First-principles data

1. nickel silicide (Ni3Si) (Pmmn): r²SCAN G 44.0 GPa, modulus of elasticity 125 GPa, Poisson's ratio (μ) 0.41, calculated density 8.13 g cm⁻³, K 240 GPa, universal anisotropic index 22; vs expt.: Ni3Si (Pm-3m): Young's modulus = 139.3 GPa; Ni3Si (cubic, Pm-3m): density = 7.87 g/cm³ (calculated from X-ray lattice constants)
2. ScPd9Zn2 (P4/mmm): r²SCAN real part of the dielectric function at 633 nm 4.6, imaginary part of the dielectric constant at a wavelength of 633 nm 22
3. cesium barium tantalum sulfide (CsBaTaS4) (P21/m): r²SCAN+rVV10 average atomic basin volume of cesium from Bader analysis 39.4 Å3, average atomic basin volume of barium from Bader analysis 27.1 Å3, average atomic basin volume of tantalum from Bader analysis 14.3 Å3, average atomic basin volume of sulfur from Bader analysis 36.1 Å3
4. NiCoSnF6 (P312): r²SCAN+U density of states effective mass for electrons 37 m₀, Nc at room temperature 5.6e+21 cm⁻³, CB1–CB2 separation within the CBM spin channel 0.19 eV, effective mass of holes 1.6 m₀, effective hole mass for density of states calculations 2.4 m₀, effective density of states in the valence band at room temperature 9.3e+19 cm⁻³
5. AgP3S6 (P2/c): r²SCAN + SOC r²SCAN bandgap including SOC 1.92 eV
6. Na(CH4ON2)Cl·H2O (C2): r²SCAN+rVV10 principal component of the electric field gradient at the sodium site -1.14 ×10²¹ V/m², EFG asymmetry parameter η at the Na site 0.22, unsigned quadrupole coupling constant (QCC) of Na 2.86 MHz, Na NQR frequency ν_NQR (highest line) 1.44 MHz, principal component of the electric field gradient at the carbon site 2.95 ×10²¹ V/m², EFG asymmetry parameter η at the C site 0.06
7. B1 Br12 La7 (R-3): r²SCAN+rVV10 energy above the hull (EAH) 33 meV per atom, cohesive energy per atom 4.58 eV atom⁻¹, calculated density 4.79 g cm⁻³
8. Cd2 Cs2 S2 Se1 (C2/m): r²SCAN+rVV10 calculated Eg 1.36 eV